nickel silicide (Ni$_{5}$Si$_{3}$) [P6$_{3}$/mcm], Fe incorporated on the Ni sublattice (Fe$_{\mathrm{Ni}}$) (8-fold site), 1 in 20
functional: DFT (PBEsol)
ΔE$_{sub}$: 0.08 eV

Sb$_{2}$AsS$_{2}$ [C2/m], Mo incorporated on the Sb sublattice (Mo$_{\mathrm{Sb}}$) (3-fold site), 1 in 12
functional: SevenNet-0 (machine-learned potential)
remark: doubtful: it includes the strain energy of another functional's geometry
ΔE$_{sub}$: 0.46 eV

CuGa3Al2O8 [Imm2], S substituting for O (next to 2 Al and 2 Ga), 1 in 16
functional: vdW-DF-cx
remark: doubtful: it includes the strain energy of another functional's geometry
ΔE$_{sub}$: 3.50 eV

ordered W$_{0.5}$Mo$_{0.5}$S$_{1.75}$Te$_{0.25}$ [Pm], Bi incorporated on the Mo sublattice (Bi$_{\mathrm{Mo}}$) (next to 5 S and 1 Te), 1 in 4
functional: rev-vdW-DF2
remark: doubtful: it includes the strain energy of another functional's geometry
ΔE$_{sub}$: 5.89 eV

SbSeO, S incorporated on the Sb sublattice (S$_{\mathrm{Sb}}$) in a sheet, 1 in 10
functional: DFT (r2SCAN)
remark: doubtful: it includes the strain energy of another functional's geometry
ΔE$_{sub}$: 2.12 eV

mercury zinc telluride (Hg$_{5}$ZnTe$_{6}$) [P3m1], In incorporated on the Hg sublattice (In$_{\mathrm{Hg}}$) (site 3 of 5), 1 in 15
functional: DFT (r2SCAN)
remark: doubtful
ΔE$_{sub}$: -0.14 eV

Y6P3TeSe2 [P-1], S substituting for Se, 1 in 6
functional: DFT (r2SCAN)
ΔE$_{sub}$: -0.26 eV

SrCuBi intermetallic [P4/nmm], Y incorporated on the Sr sublattice (Y$_{\mathrm{Sr}}$), 1 in 8
functional: DFT (r2SCAN)
ΔE$_{sub}$: 0.42 eV